Calculated properties

At the PET-OMat-S (machine-learned potential) level, ordered In₀.₈₇₅Ga₀.₁₂₅As₀.₅P₀.₅ in Pm shows a volume per atom of 27 Å³ per atom.

At the r²SCAN level, Co₃Si in P6₃/mmc shows a volume per atom of 11 Å³ per atom.

At the mBEEF level, Zr₃IrCoNiAl₃ in P6̄2c shows a volume per atom of 16 Å³ per atom.

According to r2SCAN+rVV10, TaW₃Se₈ in P6̄m2 (-1.6% isotropic strain within the (0001) plane) has a volume per atom of 21 Å³ per atom.

According to GAM, Pb3Si3N8 in P-6 has a volume per atom of 14 Å³ per atom.

According to r2SCAN+D3(BJ), Ta2Se5 in Pmmn has a volume per atom of 32 Å³ per atom.

At the PET-OMAD-S (machine-learned potential) level, Ni₃AlZn₂Ga in C2/m (-0.8% isotropic strain within the (010) plane) shows a volume per atom of 13 Å³ per atom.

According to GGA-PBEsol, CoGeSi in P6₃/mmc has a volume per atom of 14 Å³ per atom.